Simulation summary

α-cristobalite SiO2(101) with a single-silanol density of 4.9 nm⁻², reaction O-In(acac)2* + H2O → O-In(OH)(acac)* + Hacac (co-reactant's ligand exchange; following O-H* + In(acac)3 → O-In(acac)2* + Hacac; the grafted In is bonded to one O and one OH of the surface), 1.63 nm² surface cell by transition-state theory on rev-vdW-DF2//r²SCAN+rVV10 (remark: r2SCAN+rVV10 missed its lab check on barriers; a higher saddle may lie on the way; a lower path may exist; the products lie above the transition state) → log10 of the number of barrier crossings per second per free site from the gas at 1 Torr and 100 °C 0.9, log10 of the number of barrier crossings per second per free site from the gas at 1 Torr and 200 °C 1.0, log10 of the number of barrier crossings per second per free site from the gas at 1 Torr and 300 °C 1.0, log10 of the number of barrier crossings per second per free site from the gas at 1 Torr and 400 °C 1.1, lg(k/s⁻¹) for passage over the barrier from the adsorbed state at 100 °C 1.7, lg(k/s⁻¹) for passage over the barrier from the adsorbed state at 200 °C 4.0
AlN, Si replacing Al paired with Ge replacing Al, charge -1, spin 1/2, about Cs symmetry, nucleus: Al with 4 N at 1.87 to 1.92 Å, 2.86 Å from the atom with the most spin, mean of 2 alike by HSE06 hybrid DFT (remark: this charge is never the stable one; the isotropic part lacks core polarization) → ²⁷Al isotropic hyperfine coupling constant -6.64 MHz, ²⁷Al dipolar hyperfine coupling b (A∥ = a_iso + 2b) 3.17 MHz
N DB with three Ga back bonds near the SiO2/GaN interfaces on the polar faces, 0.8 Å into the GaN from interface 2, the N face, (000-1), of GaN against SiO2, total charge 0, reaction: N-H + H′2 → N-H′ + HH′ by r²SCAN + harmonic transition-state theory (remark: one path at one site in one model; only H's modes are counted; no tunnelling; not checked against measurements) → kH/kD for the forward reaction at 125 °C 3.7, kH/kD for the forward reaction at 400 °C 2.8, KIE (kH/kD) of the reverse reaction at 125 °C 3.7, KIE (kH/kD) of the reverse reaction at 400 °C 2.8
(Sr, W)-codoped t-HfO2 (P42/nmc) with dopants on 6.25% and 6.25% of cation sites, respectively, fully relaxed Hf28Sr2W2O64 supercell, one special quasi-random structure by r2SCAN meta-GGA (remark: the same calculation in r2SCAN+rVV10 missed its lab check; the tetragonal cell is distorted, and is tetragonal only on average) → energy relative to the polar orthorhombic Pca2_1 phase 3.8 meV per formula unit
reaction 1/3 Al(CH3)3(g) + 1/3 [CuCl]3(g) → Cu(s) + 1/3 AlCl3(g) + CH3(g) by rev-vdW-DF2 (remark: this method missed its lab check, putting depositions too far uphill) → ΔE_elec of reaction 0.55 eV, Gibbs free energy of reaction at 200 °C and 1 bar partial pressure of each gas 0.10 eV, Gibbs free energy of reaction at 300 °C and 1 bar partial pressure of each gas 0.03 eV, Gibbs free energy of reaction at 400 °C and 1 bar partial pressure of each gas -0.05 eV
In-Ga-Zn oxide (amorphous, 2:1:3 metal atomic ratio), hydroxyl's O at an O vacancy holding two H (charge +2) by LAK on r²SCAN geometries (remark: such values missed their lab check; a learned potential made the glass; some sites include a lasting rearrangement of the glass) → 7-site mean of the magnitude of C_Q = eQV_zz/h for O-17 5.19 MHz, min abs(C_Q) of ¹⁷O over 7 sites 3.63 MHz, greatest magnitude of C_Q = e²qQ/h for ¹⁷O among 7 sites 7.42 MHz, 1σ dispersion in the magnitude of C_Q (e²qQ/h) for ¹⁷O over 7 sites 1.50 MHz
GaP, vacant P site paired with Si replacing Ga, charge -1, spin 1/2, about C1 symmetry, nucleus: Ga with 4 P at 2.35 to 2.37 Å, 4.0 Å from the atom with the most spin by HSE06 hybrid DFT (remark: a lower, rearranged state exists; the isotropic part lacks core polarization) → smallest-magnitude principal value of the ⁶⁹Ga hyperfine tensor 95.2 MHz, ⁶⁹Ga A-tensor eigenvalue of intermediate magnitude 97.0 MHz, gallium-69 hyperfine parameter along the principal axis of strongest coupling 115 MHz
Zr_Si near the o-Hf0.5Zr0.5O2(100)/a-SiO2 interface, at a depth of 1.1 Å in amorphous SiO2 from interface 1, 4-fold coordinated by O by HISS (remark: one site in one model; shallow levels aren't counted) → stable charge state with the Fermi level at the VBM of orthorhombic Hf0.5Zr0.5O2 2 e, most stable charge state for EF at the conduction band minimum of orthorhombic Hf0.5Zr0.5O2 -1 e
AlMe2(OiPr) adsorbed on amorphous Al2O3 with 7.2 F per nm², adsorbed without dissociation, 0.90/nm² by RPBE-D3//r²SCAN+rVV10 (remark: not checked against measurements; one small patch, and a learned potential made the glass; counts from the monomer, though the vapour can be largely dimers; the surface is metastable, as it has a lower form; a bond of the surface opens) → energy of adsorption, negative when adsorption is favorable -2.49 eV
cubic diamond (C), substitutional Mg dopant paired with a substitutional Al dopant, most stable configuration of each charge state by DD-r²SCAN → V_rel (q = -1, EF = VBM) 16.5 Å^3, V_rel (q = -1, EF = CBM) 15.6 Å^3, sensitivity of the defect formation energy to biaxial tensile strain in the (001) plane, charge state -1, electron chemical potential at the VBM -863 meV/%, rate of change of the formation energy with uniaxial-stress tensile strain along [110], q = -1, Fermi energy at the valence band edge, lowest value over orientations -591 meV/%, upper limit over orientations of the formation energy vs. tensile strain slope, uniaxial stress along [110], charge -1, Fermi energy at the valence band edge -264 meV/%
hexagonal BN, O replacing N paired with C replacing N, at the measured lattice, charge +1, spin 1/2, about Cs symmetry, nucleus: C with 3 B at 1.49 to 1.52 Å, part of the defect and with the most spin by DD-PBE0 on HSE06 geometries → ¹³C isotropic hyperfine parameter a_iso 29.6 MHz, dipolar part of the ¹³C hyperfine interaction, (A∥ − A_iso)/2 54.4 MHz, spin density integrated over the atom's Voronoi cell 0.603 electrons
SiHCl3* → SiHCl2* + Cl* on Si-terminated tetragonal MoSi2(112) with 16.9 preadsorbed Si atoms/nm², 1.24 nm² surface supercell by rev-vdW-DF2 (remark: the layer has a lower arrangement that the search missed; the surface itself rearranges; counts from the reactant's rearranged layer; the top may be too high, as its layer is in a higher form than the reactant's) → TS Cl···Si distance (bond cleavage) 2.21 Å, abs(ν_imag) at the TS, rigid slab 90 cm^-1, net atomic Bader charges summed over the adsorbate in the transition state -0.23 e, ΔE_ZPE‡ for the forward reaction -0.03 eV
Si(100)-(2×1), with one H on each dimer atom, band of the skeletal bend at N bonded to two C and Si (mixed with the motion of the slab's own bonds; one mode per cell) at the reacting site after the step Si-H* + Hf(NEtMe)4 → Si-NEtMe* + HfH(NEtMe)3, 1.2 nm² cell by rev-vdW-DF2 (remark: not checked against measurements; the product may have lower forms; less sure, as it couples to atoms that were held) → IR band intensity per simulation cell (electric field along the surface normal) 0.6 km/mol
[Mg(SO4)(OH)(H2O)4]− in water, octahedral, singlet, ligand bound by 1 sulfuryl O; ligand, in any protonation state: sulfate by B3LYP-D4/C-PCM with no outer waters → oxygen–hydrogen bond length for the most positive hydrogen 0.970 Å, zero-point energy 335.4 kJ mol⁻¹, coordination number of Mg 6
NiSi2 in Fm-3m, randomly placed Pt atoms on Ni sites, 12.1 per 100 lattice sites, or 36% of the Ni sites by DFT (PBEsol) → typical dNN(Pt–Pt) 3.90 Å, typical nearest-neighbor distance from Pt to Ni 3.87 Å, typical nearest-neighbor distance from Pt to Si 2.45 Å, typical dNN(Ni–Ni) 3.81 Å, typical nearest-neighbor distance from Ni to Si 2.33 Å, typical dNN(Si–Si) 2.62 Å
fluorinated m-HfO2(001) with 7.6 bridging F/nm², surface Hf atom (bonded to 4 O and 2 F, and to N of the adsorbate; 0.9 Å below the adsorbate-free surface's top heavy atom; one of 2 alike) beside intact adsorbed Hf(NMe2)4, adsorbate coverage of 0.95 per nm² by PBEsol ΔSCF on r²SCAN+rVV10 geometries (remark: its lab check passed, but had no case like this; one of several forms of this termination; the surface is metastable, as it has a lower form; its calibration, in a metal, may not carry over; less sure for a transition metal in a compound) → EB(Hf 4f7/2) (adsorbate-free surface E_vac = 0, calibrated to one experimental line) 22.08 eV
GaN, Ir interstitial defect, charge state -1 by r2SCAN meta-GGA (remark: such values missed their lab check) → initial-state contribution to the N 1s XPS binding-energy shift from the pristine crystal, averaged over 2 atoms 2.1 Å from the defect centre -1.19 eV, N 1s EB(defective) − EB(pristine) in the initial-state picture for an atom 2.5 Å from the defect centre -0.54 eV, N 1s EB(defective) − EB(pristine) in the initial-state picture for an atom 3.0 Å from the defect centre -0.56 eV, N 1s binding energy shift from the defect-free crystal in the initial-state approximation, for one atom 3.3 Å from the defect centre (lower value of 2 site types at this distance) -0.57 eV, initial-state N 1s core-level binding energy shift relative to the pristine crystal for an atom 3.3 Å from the defect center (higher value of 2 inequivalent site types at that distance) -0.18 eV, N 1s EB(defective) − EB(pristine) in the initial-state picture for an atom 3.4 Å from the defect centre -0.56 eV
transition state of the gas-phase protolysis Pt(CH3)3Cp + HI → Pt(CH3)2CpI + CH4, singlet pathway, elementary step 2 of 2 by ωB97X-D3(BJ) → magnitude of the imaginary wavenumber 64 cm^-1, internuclear distance R(Pt–H) of the additional bond between the two reactant fragments 1.94 Å, bond order (Mayer) of the additional Pt···H bonding interaction between the reactants 0.19, total Hirshfeld charge of the reactant 1 fragment 0.64 e
Y–O bond cleavage in YF2(H2O)-OY(OH)2(H2O) (a cluster model of Y2O3) by HF together with H3O⁺ in aqueous solution, extra explicit H2O: 3, etchant: 1 mol/L, preassociated, pathway: metal binds incoming ligand first by PBE0-D3(BJ)/SMD//B3LYP-D4 (remark: this method missed its lab check; the metal has fewer neighbors than in many solids, so may react far more easily than its film; the metal may hold too few waters; ωB97M-V's barriers on metals are below measured ones; forms with a further bridge, which can be much lower, were left out) → overall free-energy barrier ΔG‡ (25 °C, largest climb from the reactants or any earlier minimum) 39.7 kJ mol⁻¹, lg(k/s⁻¹) per bond from Eyring theory at 25 °C and c(preassociated etchant) = 1 mol/L 5.8
HCl on O-precovered Ru(0001) (9.8 O/nm²), 1.02 nm² surface supercell by r²SCAN+rVV10//rev-vdW-DF2 (remark: the same calculation in rev-vdW-DF2 missed its lab check on clean surfaces) → Ead (negative = bound) -0.82 eV
Ge, substitutional S dopant paired with a substitutional B dopant, at the measured lattice, charge 0, spin 1/2, about Cs symmetry, nucleus: S with 1 B at 2.01 Å and 2 Ge at 2.46 Å, part of the defect, 2.96 Å from the atom with the most spin by HSE06 hybrid DFT (remark: the isotropic part lacks core polarization) → smallest-magnitude principal value of the ³³S hyperfine tensor 97.5 MHz, intermediate-magnitude principal value of the ³³S hyperfine tensor 98.5 MHz, largest-magnitude principal value of the ³³S hyperfine tensor 126 MHz
CdTe, Hf replacing Cd, charge +2, atom: Cd with 4 Te at 2.81 to 2.98 Å, 4.7 Å from the defect by PBEsol ΔSCF on r²SCAN geometries (remark: such values missed their lab check, which had only other elements) → ΔBE(Cd 3d) vs. defect-free bulk 0.54 eV
Ga_ad on free-standing ML 2H-MoTe2 by r²SCAN+rVV10+SOC (remark: such values missed their lab check) → trap level Et − Ev (0/+) 0.70 eV, trap depth Ec − Et (0/+) 0.34 eV, (+1/0) charge transition level relative to the vacuum level -4.24 eV, trap level Et − Ev (−/0) 1.24 eV, trap depth Ec − Et (−/0) -0.20 eV, (0/-1) charge transition level relative to the vacuum level -3.71 eV
the aqueous cleavage of the Ge-O bond of Ge(OH)3-OSiH3 (a cluster model of SiGe's oxide) by water, no further explicit waters, etchant at 1 mol/L, direct path with no adduct by PBE0-D3(BJ)/SMD//B3LYP-D4 (remark: this method missed its lab check) → Gibbs free energy of the reactant complex relative to the separated reactants at 25 °C 9.1 kJ mol⁻¹, Gibbs free energy of the TS relative to separated reactants, Ge-O formation with Ge-O cleavage and H transfer, at 25 °C 103.0 kJ mol⁻¹, ΔG of the product complex vs. separated reactants (25 °C) 21.9 kJ mol⁻¹
WS2, primary knock-on sulfur atom, 2H polytype, bonded to 3 W, 150-atom supercell at 0 K, r2SCAN+rVV10 lattice, recoil along [-0.11 -0.89 1 -0.55], 104° off a bond direction, passing 1.1 Å from the S atom 4.7 Å ahead by r²SCAN molecular dynamics (remark: not checked against measurements; from the kinematics of one head-on collision with a free atom) → E_min of Xe ions to transfer Ed (any surviving defect) 23.8 eV, minimum electron kinetic energy to reach the recoil threshold for any residual lattice damage 185 keV
NiSi in Pnma, Sc dissolved, chemical potentials bounded by the elemental phases or spontaneous vacancy formation, competing compounds not considered by optB86b-vdW on r²SCAN geometries (remark: the same calculation in r2SCAN missed its lab check; this route is in doubt) → activation energy for Ni-vacancy-mediated diffusion at equilibrium under Ni-rich conditions, referenced to the most stable site 6.19 eV, Si-rich equilibrium activation enthalpy of diffusion via V_Ni, with its most stable site as the zero of energy 3.25 eV
aqueous cleavage of the Si-O bond of SiH2(SiH3)-OH (a cluster model of silicon) by acid hydrolysis with H3O⁺, microsolvated by 3 extra waters, 1 mol/L etchant, associative route by ωB97M-V/C-PCM//B3LYP-D4 (remark: this method missed its lab check; probably too high, as the hydronium must stay beside the bond) → Gibbs free energy of the reactant complex relative to the separated reactants at 25 °C 31.7 kJ mol⁻¹, ΔG(INT) vs. separated reactants (adduct, 25 °C) 44.5 kJ mol⁻¹, ΔG of the product complex vs. separated reactants (25 °C) 34.7 kJ mol⁻¹
RP-type layered perovskite Ba5Ti4O13, at equilibrium lattice parameters by r²SCAN+rVV10 (remark: not checked against measurements) → total energy minus that of 4 perovskite BaTiO3 + 1 rock-salt BaO -379.9 meV per formula unit
Al(N(CH3)2)3 adsorbed on Al-terminated θ-CuAl2(001) precovered with 3.3 (Cp) per nm², 1.83 nm² surface supercell by r²SCAN+rVV10//rev-vdW-DF2 (remark: the same calculation in rev-vdW-DF2 missed its lab check on clean surfaces) → Ead (negative = bound) -0.99 eV
4H-SiC in P63mc, S on C's site next to interstitial O, 4H polytype, charge 0, on the C site with 4 Si at 1.89 Å, atom: O with 3 Si at 1.74 to 1.77 Å, part of the defect by PBEsol ΔSCF on r²SCAN geometries (remark: such values missed their lab check) → O 1s BE shift referenced to the oxygen-on-carbon defect with charge +2 -3.87 eV
bilayer of GaSe-type Ga2SSe (S-Ga-Ga-Se from the bottom) on GaS with its upper layer shifted 7/12 of the cell's long diagonal from AbbA AbbA stacking, sites lettered from the bottom, anions in capitals, strained to a common lattice, AbbA BccB is at 1/3 by r²SCAN+rVV10 (remark: not checked against measurements) → sliding energy measured from the AbbA BccB registry 8.19 meV per unit cell, interlayer distance between facing atomic planes 3.246 Å, electrostatic potential difference (vacuum above minus vacuum below) 219.9 mV
luzonite-type Ga0.75Al0.25As, In replacing Al, ordered alloy, chemical potentials referenced to the elemental phases by rev-vdW-DF2 with HSE06 band edges (remark: not checked against measurements) → defect formation enthalpy with the Fermi energy at midgap 0.87 eV, equilibrium charge state for a mid-gap Fermi level 0.00 e